Computed values

alpha-gallium(III) nitride, defect pair of In on the Ga site and Be at an interstitial site, charge +2, Cs symmetry, local vibrational mode: the 5th highest of 5, in a phonon gap; r2SCAN; normalized kinetic energy distribution (KED) weight in the mode for a neighboring N atom 1.68 Å away from the defect's Be 0.32; normalized kinetic energy distribution (KED) weight in the mode for a neighboring N atom 1.67 Å away from the defect's Be 0.26; kinetic energy distribution (KED) fraction for the Be atom in the defect 0.17; normalized kinetic energy distribution (KED) weight in the mode for a neighboring N atom 1.63 Å away from the defect's Be 0.07; fraction of the mode's kinetic energy on a Ga atom 2.28 Å from the defect's Be atom (larger fraction of 2 such atoms) 0.06; kinetic energy fraction of the mode localized on the smaller contributor of the 2 Ga neighbors at 2.28 Å from the defect Be 0.04
hexagonal lanthanum(III) oxide, defect pair of Al on the La site and a missing O atom, charge 0, at a 4-fold site of O, C1 but nearly Cs symmetry, local vibrational mode: the highest of 2, mainly a stretch of O-Al; r2SCAN (remark: may lie within the host's longitudinal optical band); fraction of the mode's kinetic energy on an O atom 1.85 Å from the defect's Al (largest fraction among 3 such atoms) 0.41; fractional contribution to the mode's kinetic energy from the 2nd largest contributor of 3 oxygen atoms 1.85 Å from the defect's aluminum 0.26; kinetic energy distribution (KED) fraction for the Al atom in the defect 0.12; mode kinetic energy fraction on O at 1.85 Å from the defect Al atom (3rd highest value among 3 such neighbors) 0.07
zinc-blende InP (F-43m), Cd on In's site next to P on In's site, charge -1, C1 symmetry, local vibrational mode: the 4th highest of 10, mostly of atoms other than the defect's P, in a phonon gap; r2SCAN; fractional contribution to the mode kinetic energy from one P neighbor 2.28 Å from the defect's P 0.24; fraction of the mode's kinetic energy on a nearby P atom (largest contribution among 3 such atoms) 0.21; fractional contribution to the mode kinetic energy from one P neighbor 2.26 Å from the defect's P 0.14; normalized kinetic energy distribution (KED) weight of the P atom contributing 2nd most to the mode out of 3 nearby 0.07; modal KE fraction (nearby P, 3rd highest value of 3) 0.06; fractional contribution to the mode kinetic energy from one P neighbor 2.23 Å from the defect's P 0.04